Relaxed structures from a DFT study of Zn on Si's site next to interstitial Co in Si (Fd-3m)

They can include metastable forms and reference structures, such as a clean host or a free molecule. Learned potentials proposed many of the starting structures, and made any amorphous part.

A periodic cell (CoSi255Zn, charge +1, net moment 2 μB), relaxed in r2SCAN:
257
Lattice="-10.8885 10.8885 10.8885 10.8885 -10.8885 10.8885 10.8885 10.8885 -10.8885" pbc="T T T"
Si 8.167 10.888 -8.168
Si 6.806 9.525 -6.807
Si 6.802 14.958 -6.791
Si 5.445 5.447 -5.442
Si 10.89 5.445 -5.442
Si 8.167 8.163 -5.447
Si 5.446 10.889 -5.446
Si 8.169 13.603 -5.437
Si 9.53 4.085 -4.081
Si 14.976 4.09 -4.081
Si 6.807 6.806 -4.083
Si 12.254 6.808 -4.083
Si 4.085 9.527 -4.083
Si 9.529 9.525 -4.086
Si 6.806 12.245 -4.08
Si 4.084 14.969 -4.082
Si 5.444 2.722 -2.719
Si 10.892 2.726 -2.721
Si 16.336 2.726 -2.723
Si 2.73 5.438 -2.715
Si 8.168 5.446 -2.721
Si 13.618 5.453 -2.721
Si 5.447 8.169 -2.722
Si 10.89 8.167 -2.723
Si 8.169 10.886 -2.723
Si 5.446 13.609 -2.723
Si 4.079 1.362 -1.363
Si 9.529 1.363 -1.361
Si 14.976 1.363 -1.362
Si 20.413 1.361 -1.363
Si 6.806 4.085 -1.363
Si 12.256 4.088 -1.361
Si 4.084 6.811 -1.363
Si 9.53 6.806 -1.362
Si 1.372 9.53 -1.366
Si 6.808 9.529 -1.362
Si 4.088 12.246 -1.361
Si 4.076 17.685 -1.361
Si 1.359 20.413 -1.362
Si 10.891 0 -0.002
Si 2.716 2.724 -0.002
Si 8.167 2.723 -0.002
Si 13.614 2.724 -0.003
Si 5.445 5.447 -0.001
Si 10.892 5.445 -0.001
Si 0 5.456 0.007
Si 2.722 8.162 0.011
Si 8.171 8.172 -0.004
Si 5.449 10.889 0.001
Si 2.725 13.608 -0.005
Si 5.443 16.33 -0.002
Si 2.719 19.049 -0.002
Si 0.044 10.901 0.06
Si 1.351 1.362 1.35
Si 6.805 1.361 1.356
Si 12.253 1.362 1.356
Si 17.696 1.361 1.36
Si 4.08 4.086 1.353
Si 9.53 4.083 1.358
Si 14.971 4.083 1.363
Si 1.365 6.803 1.368
Si 6.807 6.814 1.351
Si 12.25 6.806 1.361
Si -1.368 9.527 1.387
Si 4.09 9.528 1.363
Si 9.529 9.528 1.364
Si 1.41 12.263 1.413
Si 6.808 12.25 1.363
Si 4.085 14.973 1.364
Si 1.358 17.688 1.358
Si -1.362 20.413 1.361
Si 5.448 -2.721 2.723
Si 2.707 -0.005 2.705
Si 8.168 0 2.717
Si 13.622 0.001 2.709
Si -0.001 2.722 2.719
Si 5.442 2.722 2.713
Si 10.891 2.719 2.719
Si 16.336 2.721 2.72
Si -2.716 5.424 2.748
Si 2.727 5.439 2.728
Si 13.61 5.445 2.721
Si 8.171 5.456 2.706
Si 0.009 8.159 2.732
Si 5.449 8.165 2.723
Si 10.889 8.165 2.725
Si -2.733 10.898 2.732
Si 8.168 10.889 2.724
Si -0.006 13.61 2.73
Si 5.447 13.611 2.724
Si 2.721 16.333 2.721
Si 0 19.05 2.721
Si 2.749 10.877 2.752
Si 4.085 -4.079 4.083
Si 9.526 -4.075 4.078
Si 1.363 -1.363 4.083
Si 6.81 -1.354 4.085
Si 12.261 -1.359 4.062
Si -1.362 1.36 4.082
Si 4.059 1.366 4.055
Si 9.528 1.359 4.079
Si 14.975 1.359 4.078
Si 1.356 4.083 4.082
Si 6.801 4.104 4.054
Si 12.249 4.082 4.081
Si -1.362 6.804 4.092
Si 4.084 6.808 4.084
Si 9.528 6.802 4.084
Si 14.967 6.801 4.09
Si -4.085 9.525 4.091
Si 1.363 9.527 4.094
Si 6.809 9.527 4.085
Si 12.244 9.525 4.09
Si -1.361 12.248 4.093
Si 4.1 12.255 4.1
Si -4.083 14.972 4.087
Si 1.365 14.974 4.088
Si -1.359 17.688 4.08
Si 5.445 -5.438 5.443
Si 2.729 -2.718 5.449
Si 13.617 -2.713 5.434
Si 0.001 -0.002 5.442
Si 5.42 0.009 5.414
Si 10.908 -0.008 5.433
Si 2.718 2.72 5.442
Si 8.158 2.741 5.41
Si 13.618 2.726 5.436
Si -5.444 5.443 5.448
Si 5.445 5.443 5.443
Si 10.886 5.435 5.447
Si 8.168 8.163 5.445
Si 13.607 8.164 5.448
Si -5.447 10.889 5.449
Si 10.885 10.888 5.448
Si -2.723 13.612 5.45
Si 2.726 13.613 5.449
Si 8.181 -2.709 5.459
Si 0.001 5.443 5.45
Si -2.723 8.167 5.451
Si 2.724 8.164 5.451
Si 0.001 10.889 5.452
Si 5.454 10.886 5.453
Si 6.74 1.43 6.722
Si 9.526 -6.8 6.808
Si 6.806 -4.067 6.802
Si 12.276 -4.107 6.777
Si 4.095 -1.351 6.81
Si 9.554 -1.336 6.8
Si 1.36 1.359 6.805
Si 12.257 1.362 6.789
Si -1.362 4.081 6.808
Si 4.064 4.098 6.799
Si 9.517 4.07 6.803
Si -4.084 6.803 6.809
Si 1.356 6.81 6.808
Si 6.806 6.803 6.805
Si 12.245 6.799 6.807
Si -6.809 9.525 6.808
Si -1.363 9.529 6.809
Si 4.086 9.527 6.809
Si 9.527 9.525 6.807
Si -4.084 12.249 6.807
Si 1.365 12.252 6.81
Si 6.81 12.252 6.81
Si -6.802 14.968 6.802
Zn 8.038 0.058 8.047
Si 10.919 -2.743 8.144
Si 10.884 -8.165 8.166
Si 8.157 -5.433 8.16
Si 5.475 -2.698 8.177
Si 2.723 0 8.168
Si 13.61 0.01 8.158
Si 0.001 2.72 8.167
Si 5.424 2.733 8.155
Si 10.87 2.681 8.155
Si -2.722 5.443 8.168
Si 8.165 5.437 8.165
Si 13.602 5.431 8.164
Si 2.713 5.451 8.17
Si -5.45 8.161 8.166
Si -0.003 8.17 8.171
Si 5.447 8.163 8.167
Si 10.887 8.162 8.167
Si -2.724 10.889 8.169
Si 2.726 10.889 8.168
Si 8.168 10.886 8.167
Co 9.464 -1.26 9.428
Si 6.808 -6.801 9.528
Si 12.241 -6.8 9.525
Si 4.094 -4.067 9.528
Si 9.518 -4.072 9.523
Si 1.362 -1.36 9.528
Si -1.359 1.359 9.528
Si 4.09 1.356 9.527
Si -4.083 4.081 9.528
Si 1.363 4.079 9.528
Si 6.806 4.069 9.519
Si 12.235 4.064 9.525
Si -1.361 6.804 9.528
Si 4.088 6.8 9.527
Si 9.525 6.801 9.525
Si -4.087 9.525 9.527
Si 1.365 9.527 9.527
Si 6.808 9.525 9.526
Si 6.828 -1.357 9.585
Si 9.57 1.321 9.578
Si 8.166 -8.166 10.886
Si 5.442 -5.444 10.887
Si 8.136 -2.75 10.941
Si 2.723 -2.719 10.89
Si 0.001 -0.001 10.89
Si 5.443 -0.007 10.909
Si -2.721 2.721 10.889
Si 2.725 2.716 10.89
Si 8.157 2.685 10.88
Si 0.001 5.442 10.888
Si 5.449 5.435 10.887
Si 10.881 5.433 10.883
Si -2.723 8.165 10.887
Si 2.727 8.164 10.887
Si 8.167 8.163 10.888
Si -5.448 10.888 10.886
Si 5.45 10.889 10.884
Si 10.883 10.885 10.883
Si 9.524 -6.804 12.248
Si -1.36 4.083 12.249
Si 4.082 4.082 12.249
Si 9.525 4.068 12.242
Si -4.084 6.805 12.248
Si 1.363 6.804 12.245
Si 6.807 6.8 12.247
Si -6.806 9.525 12.248
Si -1.361 9.528 12.244
Si 4.092 9.526 12.241
Si 6.791 -4.121 12.295
Si 4.072 -1.36 12.262
Si 1.361 1.359 12.251
Si 6.791 1.363 12.264
Si 5.438 -2.719 13.621
Si 2.714 -0.001 13.621
Si -0.001 2.721 13.61
Si 5.436 2.728 13.622
Si -2.723 5.446 13.608
Si 2.721 5.446 13.609
Si 8.164 5.435 13.607
Si 0.001 8.168 13.604
Si 5.448 8.165 13.607
Si -1.361 1.363 14.975
Si 4.078 1.36 14.977
Si -4.081 4.089 14.973
Si 1.362 4.082 14.968
Si 4.088 6.803 14.966
Si -2.723 2.725 16.334
Si 2.718 2.723 16.336
Si -0.009 5.442 16.324
Si 1.358 1.361 17.696
Si 2.719 -0.001 19.056

A periodic cell (CoSi255Zn, charge +1, net moment 2 μB), relaxed in HSE06:
257
Lattice="-10.8781 10.8781 10.8781 10.8781 -10.8781 10.8781 10.8781 10.8781 -10.8781" pbc="T T T"
Si 9.517 9.516 -9.518
Si 8.158 10.877 -8.159
Si 6.799 9.516 -6.8
Si 9.518 12.234 -6.798
Si 6.794 14.936 -6.776
Si 5.438 5.443 -5.437
Si 10.879 5.441 -5.437
Si 8.159 8.156 -5.443
Si 5.44 10.879 -5.441
Si 8.161 13.586 -5.427
Si 9.519 4.083 -4.077
Si 14.96 4.086 -4.077
Si 6.8 6.8 -4.079
Si 12.243 6.803 -4.08
Si 4.083 9.52 -4.078
Si 9.52 9.516 -4.082
Si 6.799 12.231 -4.074
Si 4.079 14.956 -4.077
Si 5.436 2.721 -2.716
Si 10.879 2.724 -2.719
Si 16.318 2.722 -2.721
Si 2.724 5.435 -2.709
Si 8.159 5.442 -2.718
Si 13.602 5.446 -2.719
Si 5.442 8.162 -2.72
Si 10.88 8.159 -2.721
Si 8.161 10.876 -2.72
Si 5.441 13.597 -2.72
Si 4.074 1.361 -1.361
Si 9.518 1.363 -1.36
Si 14.96 1.362 -1.36
Si 6.798 4.083 -1.361
Si 12.241 4.085 -1.36
Si 4.081 6.806 -1.361
Si 9.52 6.801 -1.361
Si 1.388 9.512 -1.352
Si 6.802 9.523 -1.362
Si 4.085 12.237 -1.358
Si 4.072 17.672 -1.359
Si 5.434 0 -0.002
Si 2.713 2.722 -0.003
Si 8.157 2.722 -0.002
Si 13.598 2.721 -0.004
Si 19.035 2.718 -0.001
Si 0.003 5.44 0.019
Si 5.438 5.443 -0.002
Si 10.879 5.441 -0.002
Si 16.311 5.435 -0.001
Si 2.728 8.15 0.023
Si 8.162 8.167 -0.007
Si 5.444 10.88 0.002
Si 2.724 13.599 -0.006
Si 2.716 19.033 -0.001
Si 0.052 10.89 0.08
Si 1.345 1.36 1.346
Si 6.8 6.813 1.345
Si 6.794 1.363 1.354
Si 12.238 1.362 1.353
Si 17.677 1.358 1.36
Si -1.365 4.073 1.365
Si 4.074 4.084 1.351
Si 9.518 4.082 1.356
Si 14.953 4.076 1.363
Si 1.363 6.795 1.374
Si 12.237 6.8 1.36
Si -1.37 9.514 1.398
Si 4.091 9.522 1.368
Si 9.52 9.52 1.361
Si 6.802 12.24 1.363
Si 1.421 12.258 1.421
Si 4.081 14.961 1.363
Si 1.356 17.672 1.358
Si 5.441 -2.717 2.72
Si 2.699 -0.001 2.698
Si 8.157 0.003 2.712
Si 13.606 0.005 2.705
Si -0.002 2.716 2.719
Si 5.432 2.725 2.708
Si 10.879 2.719 2.714
Si 16.319 2.718 2.719
Si 2.723 5.435 2.727
Si 13.596 5.44 2.719
Si 8.159 5.46 2.696
Si 0.007 8.15 2.735
Si 5.445 8.158 2.722
Si 10.878 8.159 2.721
Si -2.733 10.888 2.736
Si 8.16 10.879 2.722
Si -0.008 13.598 2.726
Si 5.441 13.599 2.721
Si 2.718 16.319 2.719
Si -0.001 19.034 2.719
Si -2.713 5.406 2.758
Si 2.75 10.867 2.755
Si 4.047 1.367 4.044
Si 6.792 4.113 4.04
Si 4.08 -4.074 4.08
Si 9.513 -4.067 4.072
Si 1.362 -1.361 4.079
Si 12.245 -1.355 4.055
Si 6.796 -1.344 4.079
Si 9.511 1.366 4.071
Si 14.959 1.358 4.075
Si 1.352 4.08 4.079
Si 12.235 4.079 4.077
Si -1.364 6.797 4.093
Si 4.078 6.805 4.08
Si 9.517 6.798 4.078
Si 14.952 6.795 4.087
Si -4.085 9.516 4.09
Si 1.36 9.52 4.094
Si 6.803 9.519 4.082
Si 12.233 9.517 4.084
Si -1.361 12.239 4.091
Si 4.097 12.245 4.1
Si -4.081 14.958 4.082
Si 1.362 14.961 4.083
Si -1.359 17.671 4.075
Si 5.439 -5.433 5.438
Si 2.728 -2.713 5.444
Si 13.606 -2.701 5.423
Si 0.001 -0.002 5.438
Si 5.402 0.021 5.397
Si 10.894 0.009 5.424
Si 2.711 2.721 5.434
Si 13.605 2.725 5.43
Si 8.141 2.759 5.387
Si -5.44 5.438 5.444
Si -0.001 5.439 5.446
Si 5.436 5.443 5.434
Si 10.874 5.434 5.44
Si -2.722 8.16 5.448
Si 2.72 8.158 5.446
Si 8.16 8.156 5.44
Si 13.593 8.157 5.443
Si -5.445 10.88 5.445
Si -0.001 10.881 5.448
Si 5.449 10.875 5.45
Si 10.875 10.878 5.442
Si -2.722 13.602 5.445
Si 2.721 13.601 5.444
Si 8.157 -2.703 5.452
Si 12.274 -4.114 6.745
Si 6.73 1.445 6.688
Si 9.514 -6.797 6.803
Si 6.796 -4.067 6.801
Si 9.574 -1.362 6.774
Si 4.093 -1.345 6.801
Si 1.36 1.359 6.798
Si 12.248 1.362 6.786
Si -1.361 4.077 6.803
Si 4.054 4.1 6.79
Si 9.502 4.072 6.79
Si -4.082 6.797 6.804
Si 1.351 6.807 6.803
Si 6.797 6.797 6.796
Si 12.232 6.795 6.799
Si -6.804 9.517 6.802
Si -1.365 9.523 6.804
Si 4.081 9.519 6.803
Si 9.517 9.517 6.8
Si -4.083 12.24 6.801
Si 1.362 12.241 6.804
Si 6.803 12.24 6.804
Zn 7.971 0.084 8.057
Si 5.412 2.739 8.131
Si 10.866 2.697 8.137
Si 10.873 -8.159 8.158
Si 8.148 -5.432 8.156
Si 10.934 -2.771 8.156
Si 5.459 -2.701 8.168
Si 2.72 0.001 8.159
Si 13.598 0.01 8.154
Si 0.001 2.718 8.16
Si -2.72 5.438 8.16
Si 8.156 5.436 8.156
Si 13.591 5.432 8.155
Si 2.706 5.45 8.159
Si -5.445 8.156 8.159
Si -0.006 8.164 8.162
Si 5.44 8.156 8.159
Si 10.876 8.156 8.159
Si -2.725 10.882 8.161
Si 2.722 10.879 8.16
Si 8.158 10.876 8.158
Co 9.479 -1.279 9.346
Si 6.798 -6.798 9.521
Si 12.228 -6.797 9.518
Si 4.085 -4.067 9.52
Si 9.513 -4.089 9.531
Si 1.36 -1.358 9.517
Si -1.358 1.36 9.519
Si 4.092 1.356 9.509
Si -4.08 4.078 9.52
Si 1.362 4.076 9.518
Si 6.794 4.065 9.5
Si 12.226 4.069 9.517
Si -1.361 6.798 9.518
Si 4.081 6.794 9.517
Si 9.514 6.796 9.515
Si -4.085 9.518 9.518
Si 1.361 9.519 9.517
Si 6.8 9.516 9.517
Si 12.235 9.517 9.518
Si 9.513 12.237 9.516
Si 6.817 -1.403 9.605
Si 9.605 1.349 9.592
Si 2.718 -2.716 10.879
Si 0.001 0 10.878
Si 5.439 -0.006 10.891
Si -2.719 2.72 10.879
Si 2.726 2.713 10.874
Si 8.14 2.686 10.864
Si -5.441 5.439 10.876
Si 0 5.437 10.876
Si 5.443 5.429 10.874
Si 10.87 5.432 10.872
Si -2.722 8.158 10.875
Si 2.722 8.157 10.875
Si 8.159 8.156 10.878
Si 0 10.88 10.874
Si 5.442 10.879 10.874
Si 10.869 10.876 10.871
Si 8.119 -2.772 10.961
Si 4.071 -1.36 12.246
Si 1.362 1.359 12.236
Si -1.359 4.082 12.238
Si 4.078 4.078 12.235
Si 9.515 4.064 12.226
Si -4.083 6.802 12.235
Si 1.359 6.799 12.232
Si 6.799 6.793 12.232
Si -6.802 9.518 12.236
Si -1.363 9.522 12.23
Si 4.084 9.517 12.23
Si 6.779 -4.142 12.303
Si 6.786 1.357 12.25
Si 5.431 -2.717 13.609
Si 2.713 0 13.605
Si -0.002 2.718 13.594
Si 5.431 2.725 13.605
Si -2.725 5.443 13.594
Si 2.717 5.441 13.594
Si 8.155 5.431 13.592
Si -0.003 8.163 13.588
Si 5.442 8.158 13.592
Si 4.084 6.797 14.95
Si -1.359 1.362 14.959
Si 4.074 1.36 14.961
Si -4.079 4.085 14.959
Si 1.36 4.077 14.951
Si -2.722 2.722 16.317
Si 2.713 2.721 16.32
Si -0.019 5.434 16.303
Si 1.356 1.36 17.679
Si 4.08 4.078 17.673
Si 2.715 0 19.038

A periodic cell (CoSi255Zn, charge +1), relaxed in HSE06:
257
Lattice="-10.8781 10.8781 10.8781 10.8781 -10.8781 10.8781 10.8781 10.8781 -10.8781" pbc="T T T"
Si 9.516 9.517 -9.518
Si 10.876 8.158 -8.159
Si 8.156 10.875 -8.158
Si 9.516 6.798 -6.8
Si 12.235 9.518 -6.8
Si 9.517 12.235 -6.797
Si 8.156 8.158 -5.44
Si 13.594 8.156 -5.44
Si 5.44 10.879 -5.439
Si 10.877 10.876 -5.438
Si 9.516 4.078 -4.08
Si 6.797 6.796 -4.082
Si 12.235 6.785 -4.093
Si 4.083 9.521 -4.077
Si 9.518 9.517 -4.079
Si 6.802 12.237 -4.076
Si 4.083 14.959 -4.076
Si 10.876 2.719 -2.72
Si 16.285 2.731 -2.688
Si 2.722 5.432 -2.715
Si 8.156 5.438 -2.72
Si 13.594 5.438 -2.722
Si 10.877 8.138 -2.74
Si 5.44 8.156 -2.722
Si 8.162 10.88 -2.715
Si 5.443 13.595 -2.715
Si 4.08 1.361 -1.36
Si 9.516 1.36 -1.361
Si 1.359 4.079 -1.355
Si 6.795 4.081 -1.363
Si 12.235 4.078 -1.36
Si 4.083 6.801 -1.357
Si 9.518 6.799 -1.361
Si 14.961 6.789 -1.363
Si 6.802 9.517 -1.361
Si 12.249 9.483 -1.396
Si 4.079 12.239 -1.36
Si 1.359 14.959 -1.361
Si 1.358 20.396 -1.36
Si 14.939 1.355 -1.341
Si 1.364 9.537 -1.341
Si 0.001 -0.001 0.002
Si 5.44 0.002 0.001
Si 10.879 0.002 -0.001
Si 16.318 0.001 0.002
Si 2.72 2.718 0.002
Si 8.156 2.72 -0.003
Si 13.588 2.723 0.01
Si 0.001 5.437 0.005
Si 5.44 5.439 0.001
Si 10.877 5.44 -0.002
Si 13.605 8.147 -0.007
Si 2.718 8.158 0.002
Si 8.162 8.163 0.002
Si 10.907 10.836 -0.042
Si -0.004 10.888 0.01
Si 5.434 10.872 -0.007
Si 2.717 13.596 -0.001
Si 8.171 13.582 0.018
Si 5.434 16.311 -0.003
Si 2.717 19.036 0.001
Si 9.518 -1.355 1.36
Si 14.958 -1.36 1.361
Si 4.06 -1.341 1.355
Si 1.355 1.364 1.36
Si 6.798 1.362 1.359
Si 12.233 1.36 1.364
Si 17.676 1.359 1.363
Si -1.356 4.076 1.363
Si 4.08 4.081 1.36
Si 9.517 4.081 1.357
Si 14.958 4.078 1.362
Si 1.36 6.799 1.363
Si 6.802 6.802 1.359
Si 12.241 6.797 1.356
Si -1.359 9.518 1.362
Si 4.079 9.518 1.361
Si 9.536 9.525 1.353
Si 1.359 12.242 1.364
Si 6.791 12.232 1.354
Si 4.074 14.957 1.36
Si 1.357 17.677 1.359
Si 5.407 -2.688 2.731
Si 2.71 0.01 2.723
Si 8.16 0.004 2.718
Si 13.599 0.002 2.718
Si 0 2.719 2.723
Si 5.439 2.721 2.719
Si 10.878 2.723 2.72
Si 16.317 2.719 2.721
Si -2.712 5.431 2.723
Si 2.722 5.441 2.72
Si 8.159 5.44 2.718
Si 13.599 5.44 2.72
Si 0 8.158 2.721
Si 5.443 8.163 2.717
Si 10.881 8.157 2.716
Si -2.721 10.876 2.72
Si 2.717 10.877 2.718
Si 8.171 10.896 2.704
Si -0.004 13.598 2.72
Si 5.435 13.589 2.711
Si 2.715 16.315 2.718
Si 9.518 -4.058 4.079
Si 6.799 -1.352 4.078
Si 12.237 -1.355 4.079
Si 17.673 -1.364 4.081
Si 4.079 1.362 4.079
Si 9.522 1.363 4.076
Si 14.958 1.36 4.081
Si -4.079 4.078 4.081
Si 1.362 4.08 4.081
Si 6.799 4.081 4.078
Si 12.24 4.081 4.08
Si -1.359 6.798 4.081
Si 4.083 6.802 4.081
Si 9.522 6.798 4.075
Si -4.08 9.517 4.08
Si 1.359 9.517 4.081
Si 6.809 9.525 4.078
Si -1.362 12.235 4.08
Si 4.074 12.238 4.079
Si 1.356 14.954 4.076
Si 6.777 14.957 4.079
Si 4.071 17.676 4.078
Si 9.434 12.245 4.163
Si 5.434 -5.43 5.448
Si 8.149 -2.715 5.448
Si 13.6 -2.715 5.433
Si 5.442 0.004 5.438
Si 10.879 0.004 5.437
Si -2.72 2.718 5.44
Si 2.721 2.72 5.44
Si 8.166 2.723 5.431
Si 13.6 2.72 5.441
Si -5.439 5.438 5.441
Si 0.001 5.439 5.44
Si 5.44 5.441 5.438
Si 10.879 5.44 5.439
Si -2.719 8.158 5.441
Si 2.718 8.157 5.44
Si 8.164 8.16 5.433
Si -0.001 10.875 5.441
Si 5.434 10.875 5.433
Si -2.721 13.597 5.439
Si 2.715 13.596 5.437
Si -0.004 16.309 5.431
Si 10.897 -5.371 5.507
Si 8.09 13.579 5.507
Si 9.518 -6.799 6.82
Si 6.793 -4.074 6.804
Si 4.083 -1.364 6.789
Si 9.52 -1.352 6.798
Si 1.363 1.356 6.797
Si 6.812 1.362 6.786
Si 12.238 1.362 6.799
Si -1.356 4.075 6.798
Si 4.08 4.08 6.799
Si 9.519 4.081 6.798
Si -4.077 6.796 6.801
Si 1.36 6.795 6.802
Si 6.801 6.801 6.797
Si 12.238 6.802 6.795
Si -1.362 9.515 6.802
Si 4.076 9.515 6.801
Si 9.519 9.525 6.788
Si -4.083 12.237 6.795
Si 1.357 12.237 6.799
Si 4.071 14.956 6.798
Si 12.259 -4.018 6.86
Si 6.737 12.216 6.86
Si 2.727 -0.008 8.147
Si 5.459 2.721 8.138
Si 8.149 -5.43 8.163
Si 5.435 -2.716 8.162
Si 10.867 -2.688 8.19
Si 8.16 0.004 8.156
Si 13.596 0.002 8.158
Si 0.003 2.716 8.157
Si 10.878 2.721 8.158
Si -2.714 5.433 8.16
Si 2.717 5.435 8.163
Si 8.159 5.441 8.158
Si 13.596 5.439 8.157
Si -5.437 8.156 8.157
Si 0.002 8.154 8.163
Si 5.441 8.157 8.157
Si 10.88 8.163 8.154
Si -8.152 10.872 8.163
Si -2.72 10.879 8.157
Si 2.717 10.879 8.158
Si 8.165 10.875 8.163
Si -5.444 13.595 8.154
Si 9.518 -9.518 9.523
Si 6.799 -6.801 9.526
Si 9.52 -4.08 9.526
Si 6.808 -1.364 9.515
Si 4.115 1.348 9.483
Si -1.342 1.353 9.525
Si 9.519 1.362 9.518
Si -4.069 4.078 9.525
Si 1.366 4.061 9.525
Si 6.798 4.08 9.517
Si -6.802 6.801 9.515
Si -1.359 6.788 9.525
Si 4.08 6.795 9.517
Si 9.516 6.802 9.515
Si -4.082 9.521 9.515
Si 1.358 9.518 9.518
Si 6.797 9.515 9.521
Si 2.761 2.69 10.836
Si 8.16 -8.16 10.883
Si 5.441 -5.441 10.882
Si 8.16 -2.722 10.882
Si 5.45 -0.008 10.871
Si 8.158 2.72 10.877
Si 0.015 5.426 10.896
Si 5.434 5.435 10.88
Si 10.877 5.441 10.875
Si -2.713 8.163 10.875
Si 2.726 8.163 10.872
Si 8.158 8.157 10.88
Si 1.451 1.268 12.146
Si 6.812 -4.093 12.241
Si 4.115 -1.396 12.227
Si 6.8 1.356 12.234
Si 4.072 4.061 12.231
Si 9.516 4.08 12.236
Si -1.444 4.163 12.245
Si 1.365 6.806 12.232
Si 6.795 6.795 12.237
Si -4.141 6.86 12.216
Zn 0.131 2.588 13.466
Si 5.459 -2.74 13.599
Si 2.761 -0.042 13.568
Si 5.44 2.716 13.594
Si 2.701 5.426 13.583
Si 8.157 5.439 13.597
Si -2.788 5.507 13.579
Si 0.008 8.162 13.589
Si 5.434 8.154 13.596
Si 1.366 -1.353 14.939
Si 4.072 1.353 14.939
Co -1.258 3.977 14.856
Si 4.08 -4.079 14.958
Si 6.799 4.075 14.953
Si 1.352 4.163 15.041
Si 4.072 6.788 14.956
Si 2.717 -2.715 16.314
Si 0.015 0.018 16.304
Si 5.434 0.002 16.313
Si 2.701 2.704 16.304
Si 5.437 5.433 16.311
Si 4.08 -1.361 17.673
Si 1.365 1.354 17.685
Si 4.072 4.078 17.666
Si 0.008 2.711 19.04
